First-principles data

We ran HSE06 ΔSCF on r2SCAN geometries on an In atom (with a share of the trapped electrons; neighbours O at 2.13, 2.18, 2.24 and 2.26 Å; nearest metal In at 2.81 Å; 3.74 Å from the defect) at interstitial H (charge -1; as a hydroxyl; nearest metals Zn at 2.3 Å, In at 2.5 Å, In at 2.6 Å, In at 3.0 Å and Ga at 3.5 Å) in amorphous InGaZnO4 of low density (5.53 g/cm³) (remark: not checked against measurements; a learned potential made the glass; metals trap two of the electrons, and in HSE06 such forms are almost never as stable as charge +1; includes a lasting rearrangement of the glass; without the cell's charged background, about 0.2 eV higher per unit of positive charge) and found that its indium 3d core-level binding energy minus its mean value in the film without defects is -0.44 eV.